Relaxed structures from a DFT study of Co substituting for Al at the Σ5 (210)[001] symmetric tilt grain boundary in CsCl-type NiAl

They can include metastable forms and reference structures, such as a clean host or a free molecule. Learned potentials proposed many of the starting structures, and made any amorphous part.

A bicrystal and its third vector (Al87CoNi88, net moment 2.2 μB), relaxed in r2SCAN:
176
Lattice="5.7275 6.4036 0.0001 -5.7275 6.4036 0.0001 0 0.0005 28.8104" pbc="T T T"
Al -2.149 4.39 0.742
Al 0.715 4.39 0.743
Al 3.578 4.389 0.745
Al 0.714 10.793 0.743
Ni -3.581 6.168 1.606
Ni -0.718 6.168 1.606
Ni 2.146 6.17 1.606
Ni 5.011 6.17 1.606
Al 0.716 1.713 1.884
Al -2.149 8.116 1.887
Al 0.713 8.117 1.884
Al 3.578 8.117 1.883
Ni -0.717 3.606 2.634
Ni 2.146 3.606 2.636
Ni -0.717 10.01 2.636
Ni 2.146 10.009 2.634
Al -2.149 5.532 3.388
Al 0.714 5.533 3.387
Al 3.578 5.533 3.386
Al 0.715 11.936 3.387
Ni -0.717 1.111 3.918
Ni -3.581 7.512 3.921
Ni -0.717 7.512 3.921
Ni 2.146 7.515 3.918
Al -2.149 2.989 4.576
Al 0.716 2.988 4.577
Al -2.149 9.39 4.578
Al 0.713 9.392 4.577
Ni -3.582 4.887 5.266
Ni -0.717 4.887 5.266
Ni 2.147 4.887 5.263
Ni -0.718 11.291 5.263
Al -5.013 6.831 5.872
Al -2.149 6.83 5.874
Al 0.715 6.831 5.871
Al 3.578 6.832 5.87
Ni -0.717 2.335 6.481
Ni -3.581 8.736 6.486
Ni -0.718 8.736 6.486
Ni 2.146 8.739 6.481
Al -2.149 4.273 7.175
Al 0.718 4.272 7.174
Al 3.578 4.271 7.17
Al 0.711 10.675 7.174
Ni -3.586 6.213 7.815
Ni -0.713 6.213 7.815
Ni 2.148 6.216 7.811
Ni 5.008 6.215 7.811
Al 0.714 1.732 8.43
Al -2.149 8.129 8.434
Al 0.715 8.136 8.43
Al 3.578 8.142 8.428
Ni -0.71 3.676 9.09
Ni 2.155 3.665 9.088
Ni -0.726 10.069 9.088
Ni 2.139 10.08 9.09
Al -2.149 5.569 9.74
Al 3.578 5.57 9.737
Al 0.734 5.567 9.751
Al 0.695 11.97 9.751
Ni -0.718 1.09 10.359
Ni -3.588 7.475 10.366
Ni -0.71 7.475 10.366
Ni 2.147 7.493 10.36
Al -2.149 3.025 10.958
Al 0.724 3.018 10.961
Al -2.149 9.409 10.976
Al 0.705 9.421 10.961
Ni -3.6 4.903 11.68
Ni -0.699 4.903 11.68
Ni 2.194 4.888 11.707
Ni -0.765 11.291 11.708
Al -5.026 6.846 12.304
Al -2.149 6.843 12.297
Al 0.728 6.847 12.304
Al 3.578 6.86 12.275
Ni -0.715 2.38 12.787
Ni -3.587 8.763 12.78
Ni -0.712 8.763 12.78
Ni 2.144 8.783 12.787
Al -2.149 4.183 13.663
Al 0.758 4.186 13.666
Al 0.671 10.59 13.666
Ni -3.589 6.083 14.057
Ni -0.709 6.083 14.057
Ni 2.197 6.095 14.052
Ni 4.959 6.095 14.052
Co -2.149 10.401 14.095
Al -0.711 2.006 15.135
Al -3.564 8.424 15.128
Al -0.734 8.424 15.128
Al 2.14 8.41 15.135
Ni -5.005 6.639 15.992
Ni -2.149 6.617 16
Ni 0.707 6.639 15.991
Ni 3.578 6.65 16.017
Al 2.155 4.689 16.249
Al -0.726 11.093 16.249
Al -3.585 4.677 16.276
Al -0.713 4.677 16.276
Ni -2.149 2.788 17.032
Ni 0.716 2.79 17.033
Ni -2.149 9.212 17.004
Ni 0.714 9.194 17.033
Al -0.709 0.87 17.783
Al -3.576 7.274 17.776
Al -0.722 7.274 17.775
Al 2.139 7.274 17.783
Ni -2.149 5.284 18.309
Ni 0.72 5.288 18.298
Ni 3.578 5.298 18.314
Ni 0.709 11.691 18.298
Al -0.715 3.413 18.97
Al 2.152 3.414 18.962
Al -0.723 9.818 18.962
Al 2.144 9.816 18.97
Ni 0.723 1.516 19.654
Ni -2.149 7.917 19.658
Ni 0.707 7.92 19.654
Ni 3.578 7.917 19.652
Al -3.581 5.973 20.257
Al -0.718 5.973 20.257
Al 2.145 5.976 20.26
Al 5.012 5.976 20.26
Ni -2.149 4.069 20.87
Ni 0.718 4.07 20.871
Ni 3.578 4.071 20.873
Ni 0.711 10.474 20.871
Al -0.716 2.133 21.56
Al -3.58 8.536 21.563
Al -0.719 8.536 21.563
Al 2.145 8.536 21.561
Ni -5.012 6.593 22.196
Ni -2.149 6.591 22.204
Ni 0.713 6.593 22.196
Ni 3.578 6.594 22.195
Al -3.582 4.671 22.819
Al -0.716 4.671 22.819
Al 2.147 4.673 22.821
Al -0.718 11.077 22.821
Ni -2.149 2.735 23.475
Ni 0.716 2.733 23.481
Ni -2.149 9.138 23.48
Ni 0.714 9.137 23.481
Al -0.718 0.831 24.124
Al -3.582 7.235 24.126
Al -0.717 7.235 24.126
Al 2.147 7.235 24.124
Ni -2.149 5.321 24.758
Ni 0.715 5.321 24.759
Ni 3.578 5.321 24.763
Ni 0.714 11.725 24.759
Al -0.718 3.389 25.354
Al 2.146 3.39 25.357
Al -0.717 9.794 25.357
Al 2.147 9.793 25.354
Ni 0.714 1.501 26.071
Ni -2.149 7.905 26.071
Ni 0.715 7.905 26.071
Ni 3.578 7.903 26.07
Al -3.581 5.961 26.691
Al -0.718 5.961 26.691
Al 2.146 5.96 26.693
Al 5.011 5.96 26.692
Ni -2.149 4.035 27.192
Ni 0.712 4.035 27.194
Ni 3.578 4.035 27.196
Ni 0.717 10.439 27.194
Al -0.718 2.218 28.062
Al -3.582 8.624 28.064
Al -0.717 8.624 28.063
Al 2.147 8.621 28.062
Ni -5.011 6.713 28.464
Ni -2.149 6.714 28.464
Ni 0.713 6.713 28.464
Ni 3.578 6.712 28.464

A bicrystal and its third vector (Al43CoNi44, net moment 2.3 μB), relaxed in r2SCAN:
88
Lattice="5.7275 0 0.0001 2.8638 6.4036 -0.0013 0.0005 -0.0061 28.7789" pbc="T T T"
Al 3.579 4.394 0.746
Al 6.443 4.392 0.746
Ni 5.012 6.172 1.608
Ni 7.873 6.173 1.608
Al 3.579 1.717 1.888
Al 6.443 1.716 1.888
Ni 2.147 3.61 2.636
Ni 5.011 3.609 2.636
Al 3.579 5.537 3.389
Al 6.443 5.536 3.391
Ni 2.148 1.113 3.923
Ni 5.01 1.114 3.922
Al 3.579 2.993 4.579
Al 6.443 2.993 4.58
Ni 5.01 4.893 5.268
Ni 7.875 4.893 5.267
Al 0.715 0.434 5.875
Al 3.579 0.433 5.877
Ni 2.148 2.341 6.486
Ni 5.01 2.341 6.487
Al 3.579 4.278 7.178
Al 6.443 4.28 7.174
Ni 5.007 6.22 7.822
Ni 7.878 6.22 7.822
Al 3.579 1.738 8.433
Al 6.443 1.74 8.43
Ni 2.145 3.678 9.09
Ni 5.013 3.678 9.089
Al 6.443 5.575 9.746
Al 3.579 5.565 9.77
Ni 2.136 1.086 10.358
Ni 5.021 1.085 10.358
Al 3.579 3.027 10.955
Al 6.442 3.024 10.972
Ni 5.04 4.891 11.707
Ni 7.844 4.891 11.708
Al 0.715 0.441 12.317
Al 3.579 0.463 12.268
Ni 2.151 2.376 12.763
Ni 5.006 2.376 12.764
Al 3.578 4.188 13.665
Ni 5.066 6.072 14.035
Ni 7.819 6.074 14.036
Co 6.443 3.99 14.086
Al 2.137 2.002 15.098
Al 5.022 2.002 15.099
Ni 0.716 0.199 15.962
Ni 3.579 0.243 15.987
Al 2.137 4.666 16.223
Al 5.022 4.666 16.224
Ni 3.579 2.771 17.014
Ni 6.443 2.789 16.974
Al 2.136 0.859 17.752
Al 5.023 0.859 17.752
Ni 3.58 5.264 18.265
Ni 6.443 5.285 18.28
Al 2.142 3.399 18.935
Al 5.017 3.399 18.935
Ni 0.716 1.501 19.633
Ni 3.58 1.499 19.622
Al 5.009 5.96 20.229
Al 7.878 5.96 20.229
Ni 3.58 4.055 20.839
Ni 6.444 4.057 20.844
Al 2.149 2.119 21.532
Al 5.011 2.119 21.532
Ni 0.716 0.175 22.172
Ni 3.58 0.175 22.167
Al 2.148 4.658 22.79
Al 5.011 4.658 22.79
Ni 3.58 2.721 23.449
Ni 6.443 2.72 23.451
Al 2.149 0.818 24.096
Al 5.01 0.818 24.096
Ni 3.58 5.308 24.728
Ni 6.443 5.307 24.731
Al 2.148 3.376 25.326
Al 5.011 3.376 25.326
Ni 0.716 1.488 26.04
Ni 3.579 1.488 26.042
Al 5.011 5.948 26.662
Al 7.875 5.948 26.662
Ni 3.58 4.023 27.165
Ni 6.443 4.022 27.165
Al 2.147 2.207 28.034
Al 5.012 2.206 28.034
Ni 0.716 0.297 28.434
Ni 3.579 0.297 28.434

A bicrystal and its third vector (Al21CoNi22, net moment 2.5 μB), relaxed in r2SCAN:
44
Lattice="2.8638 0 -0.0009 0 6.4036 0.0074 -0.0095 0.0335 28.7131" pbc="T T T"
Al 0.716 4.395 0.745
Ni 2.148 6.175 1.606
Al 0.716 1.717 1.891
Ni 2.148 3.611 2.633
Al 0.716 5.54 3.389
Ni 2.148 1.114 3.927
Al 0.716 2.995 4.577
Ni 2.148 4.897 5.266
Al 0.716 0.432 5.881
Ni 2.148 2.342 6.483
Al 0.716 4.282 7.171
Ni 2.148 6.213 7.839
Al 0.716 1.738 8.42
Ni 2.148 3.676 9.078
Al 0.715 5.557 9.782
Ni 2.148 1.091 10.334
Al 0.719 3.036 10.953
Ni 2.145 4.864 11.77
Al 0.71 0.454 12.258
Ni 2.158 2.379 12.725
Co 0.704 4.065 13.98
Ni 2.126 6.121 14.003
Al 2.129 2.097 15.049
Ni 0.695 0.3 15.914
Al 2.128 4.727 16.136
Ni 0.698 2.858 16.937
Al 2.128 0.931 17.691
Ni 0.697 5.344 18.201
Al 2.129 3.474 18.874
Ni 0.697 1.57 19.563
Al 2.129 6.031 20.162
Ni 0.697 4.128 20.782
Al 2.129 2.191 21.466
Ni 0.697 0.248 22.106
Al 2.129 4.733 22.726
Ni 0.697 2.797 23.384
Al 2.129 0.895 24.03
Ni 0.697 5.386 24.664
Al 2.129 3.455 25.261
Ni 0.697 1.567 25.974
Al 2.129 6.029 26.596
Ni 0.697 4.104 27.098
Al 2.129 2.289 27.967
Ni 0.697 0.379 28.368
